Compound  System  Functional  Remark  Segregation energy from a substitutional site in bulk TiSi2 (negative if bound) [eV]
Co substituting for Ti at the (101) twin boundary in C54 TiSi2  substituting on the most compressed Ti site, one solute atom per 0.80 nm², with a the shortest axis and c the longest  DFT (r2SCAN)  not checked against measurements  -0.12